Calculated properties

1. monoclinic HfO2 (space group P21/c), La on Hf's site next to interstitial Li, charge +1, spin 1/2, about C1 symmetry, nucleus: Hf with 7 O at 2.03 to 2.73 Å and 1 Li at 2.58 Å, 2.73 Å from the atom with the most spin: HSE06 (remark: the isotropic part lacks core polarization) A_iso(¹⁷⁷Hf) -13.7 MHz, ¹⁷⁷Hf dipolar HFC A_dip (A∥ = A_iso + 2A_dip) -0.43 MHz